First-principles data

compound & space group & theory & mean distance from Hf to its 2 nearest neighbours [Å] \\
\hline
FeHf$_4$Sb$_2$Sc$_2$ & Amm2 & PBEsol & 2.801 \\